First-principles data

When Sn2GeW3O15 (Cm) is calculated with PBE (remark: doubtful: it includes the strain energy of another functional's geometry), the mixing enthalpy with respect to Cm SnWO5 and Cm GeWO5 is -3.177 meV atom⁻¹.